According to r²SCAN, MgHfZnGa [Pmmm] (+2.25% biaxial strain in the (010) plane, other dimensions held) has a mean nearest-neighbor separation of 2.873 Å, a min. Zn–1NN distance of 2.873 Å and a distance from zinc to the furthest atom in its first coordination sphere of 3.020 Å.
At the r²SCAN level, Pb3Ge4 [R-3m] (on the lattice of Sn3Ge4) shows a mean nearest-neighbor separation of 2.541 Å and a mean bond length between the Pb site and its 4 nearest neighbours of 2.689 Å.
According to r²SCAN, Cu2Sc2SeSTe2 [C2] (on the lattice of Cu2Ga2SeSTe2) has a mean nearest-neighbor separation of 2.356 Å and a mean bond length between the Sc site and its 4 nearest neighbours of 2.595 Å.
At the r²SCAN level, Sn3SeTe2 [Immm] (on the lattice of Pb3SeTe2) shows a mean nearest-neighbor separation of 3.165 Å and a mean bond length between the Sn site and its 6 nearest neighbours of 3.211 Å.
According to r²SCAN, BaScLiSSe2 [Cmcm] (+2% biaxial strain in the (100) plane, other dimensions held) has a mean nearest-neighbor separation of 2.605 Å, a min. S–1NN distance of 2.376 Å and a distance from sulfur to the furthest atom in its first coordination sphere of 2.688 Å.
According to r²SCAN, BeMgSi2As4 [I-42m] (on the lattice of BeMgGe2As4) has a mean nearest-neighbor separation of 2.362 Å and a mean bond length between the Si site and its 4 nearest neighbours of 2.436 Å.
According to r²SCAN, zinc-blende AlP (+3.6% uniaxial strain along [111], other dimensions held) has a mean nearest-neighbor separation of 2.391 Å, a min. Al–1NN distance of 2.391 Å and a distance from aluminum to the furthest atom in its first coordination sphere of 2.430 Å.
According to r²SCAN, MgHgZn3Se5 [R3m] (on the lattice of MgHgZn3S5) has a mean nearest-neighbor separation of 2.372 Å and a mean bond length between the Se site and its 4 nearest neighbours of 2.407 Å.
According to r²SCAN, SrAg2Al3 [P6/mmm] (on the lattice of SrPd2Al3) has a mean nearest-neighbor separation of 2.741 Å and a mean bond length between the Ag site and its 6 nearest neighbours of 2.645 Å.
According to HSE, MgCdSTe [P3m1] (+1% uniaxial strain along [0001], other dimensions held) has a mean nearest-neighbor separation of 2.569 Å, a min. S–1NN distance of 2.449 Å and a distance from sulfur to the furthest atom in its first coordination sphere of 2.630 Å.
According to r²SCAN, In3Ga2Al2As7 [R3m] (on the lattice of In3Ga2Al2Sb7) has a mean nearest-neighbor separation of 2.680 Å and a mean bond length between the As site and its 4 nearest neighbours of 2.741 Å.
At the r²SCAN level, HgTe [P4_2/mnm] (+1.5% biaxial strain in the (001) plane, other dimensions held) shows a mean nearest-neighbor separation of 2.838 Å, a min. Te–1NN distance of 2.838 Å and a distance from tellurium to the furthest atom in its first coordination sphere of 2.928 Å.
According to r²SCAN, Sr2ScPO6 [I4/mmm] (on the lattice of Sr2ScSbO6) has a mean nearest-neighbor separation of 2.049 Å and a mean bond length between the P site and its 6 nearest neighbours of 1.801 Å.
According to r²SCAN, InGaO3 [Pcca] (on the lattice of BiGaO3) has a mean nearest-neighbor separation of 1.937 Å and a mean bond length between the In site and its 4 nearest neighbours of 2.166 Å.
According to r²SCAN, AuSn2 [R-3m] (+2.25% shear strain between [11-20] and [0001]) has a mean nearest-neighbor separation of 2.886 Å, a min. Sn–1NN distance of 2.886 Å and a distance from tin to the furthest atom in its first coordination sphere of 3.464 Å.
At the r²SCAN level, Mo2CP [P6_3/mmc] (on the lattice of V2CP) shows a mean nearest-neighbor separation of 2.171 Å and a mean bond length between the Mo site and its 3 nearest neighbours of 2.108 Å.
At the r2SCAN+rVV10 level, RbHI2 [C2/c] (on the lattice of CsHI2) shows a mean nearest-neighbor separation of 2.275 Å and a mean bond length between the Rb site and its 2 nearest neighbours of 3.332 Å.
At the r²SCAN level, NaAlHfO4 [I-4] (on the lattice of NaAlVO4) shows a mean nearest-neighbor separation of 1.846 Å and a mean bond length between the Hf site and its 4 nearest neighbours of 1.941 Å.
At the r²SCAN level, Pb2CdSn2S5 [R-3m] (+1.5% biaxial strain in the (0001) plane, other dimensions held) shows a mean nearest-neighbor separation of 2.914 Å, a min. Sn–1NN distance of 2.929 Å and a distance from tin to the furthest atom in its first coordination sphere of 2.942 Å.
According to GGA-PBEsol, RbTcO4 [I4_1/a] (on the lattice of KTcO4) has a mean nearest-neighbor separation of 1.890 Å and a mean bond length between the Rb site and its 8 nearest neighbours of 2.817 Å.
At the r²SCAN level, CoNiAg4 [P4/mmm] (on the lattice of CoNiCu4) shows a mean nearest-neighbor separation of 2.462 Å and a mean bond length between the Ag site and its 12 nearest neighbours of 2.531 Å.
At the r²SCAN level, CaCdAsH [P6_3mc] (+1.5% uniaxial strain along [11-20], other dimensions held) shows a mean nearest-neighbor separation of 2.232 Å, a min. H–1NN distance of 1.851 Å and a distance from hydrogen to the furthest atom in its first coordination sphere of 1.851 Å.
According to r2SCAN+D3(BJ), Pt3TeS5 [Cm] (+3% uniaxial strain along [010], other dimensions held) has a mean nearest-neighbor separation of 2.421 Å, a min. Pt–1NN distance of 2.364 Å and a distance from platinum to the furthest atom in its first coordination sphere of 2.633 Å.
According to r²SCAN, LaCeIr2Ga6 [Amm2] (+2% biaxial strain in the (001) plane, other dimensions held) has a mean nearest-neighbor separation of 2.614 Å, a min. La–1NN distance of 3.242 Å and a distance from lanthanum to the furthest atom in its first coordination sphere of 3.457 Å.